First-principles data

Formula & Symmetry & Functional & Atomic volume [Å^3/atom] \\
\hline
In$_6$La$_5$Sr & Immm & r²SCAN & 31.3 \\